First-principles data

With HSE06, we obtain for an arsenic-on-sulfur substitution (next to 3 Cd and 1 Mg) in ordered Mg₀.₅Cd₀.₅S₀.₅Se₀.₅ (P3m1, no. 156) (substituted fraction x = 1/8) a theoretical largest energy gap near the Fermi level of 1.525 eV, a theoretical gap between the highest occupied and lowest unoccupied levels of 0.000 eV and a max. atomic spin moment ms of 0.312 Bohr magnetons.